Calculated properties

GGA-PBE gives a Te dopant on a Se site (Te_Se) (site 6 of 6) in HfZrSnSe6 (hafnium zirconium tin selenide) (P3m1) (1-in-24 replacement) (remark: doubtful: it includes the strain energy of another functional's geometry) a substitution energy E_sub of 0.8 eV.

SCAN predicts that a Ga dopant on a Mg site (Ga_Mg) (4-fold site) in Mg2AlN2I (I-4m2) (1-in-10 replacement) (remark: doubtful: it includes the strain energy of another functional's geometry) has a substitution energy E_sub of 2.8 eV.

GGA-PBEsol predicts that Si substituting for P in CuAu-ordered Ga2PAs (P-4m2) (1 in 8) has a substitution energy E_sub of 1.4 eV.

revTPSS gives a Cl dopant on a N site (Cl_N) in Hf2CN (P4/mmm) (1-in-8 replacement) (remark: doubtful: it includes the strain energy of another functional's geometry) a substitution energy E_sub of 4.1 eV.

r2SCAN+SOC gives a Sr dopant on a K site (Sr_K) (next to 6 Cl) in K4Cl3Br (R-3m) (+1% biaxial strain in the (0001) plane (cubic {111}), 1 in 16 substituted) (remark: doubtful: it includes the strain energy of another functional's geometry) a substitution energy E_sub of 1.2 eV.

PW91 predicts that a Cl dopant on a C site (Cl_C) in 2H-SiC (P63mc) (1-in-18 replacement) (remark: doubtful: it includes the strain energy of another functional's geometry) has a substitution energy E_sub of 6.7 eV.

PET-OMat-S (machine-learned potential) predicts that a Br dopant on a Te site (Br_Te) (site 3 of 3) in Ti4S2Se3Te3 (P3m1) (1-in-9 replacement) (remark: doubtful: it includes the strain energy of another functional's geometry) has a substitution energy E_sub of -1.1 eV.

GGA-PBEsol gives a Si dopant on a P site (Si_P) in SD-Li2PNO2 (1-in-6 replacement) a substitution energy E_sub of 1.3 eV.

GGA-PBEsol gives a Se dopant on a P site (Se_P) in In3NPAs (P3m1) (1-in-4 replacement) a substitution energy E_sub of -0.6 eV.

PET-OMat-S (machine-learned potential) gives a Bi dopant on a Se site (Bi_Se) in Ga4TeSeS2 (P3m1) (1-in-4 replacement) (remark: doubtful: it includes the strain energy of another functional's geometry) a substitution energy E_sub of 2.1 eV.

MACE-MPA-0 (machine-learned potential) gives a Pb dopant on a Ti site (Pb_Ti) (next to 6 Si, 2 Ti and 4 W) in Ti2WMoSi4 (titanium tungsten molybdenum silicide) (Pmm2) (1-in-8 replacement) a substitution energy E_sub of 2.8 eV.

GGA-PBEsol gives a Pd dopant on a Sn site (Pd_Sn) in anatase-type SnO2 (I41/amd) (1-in-10 replacement) (remark: doubtful: it includes the strain energy of another functional's geometry) a substitution energy E_sub of 4.8 eV.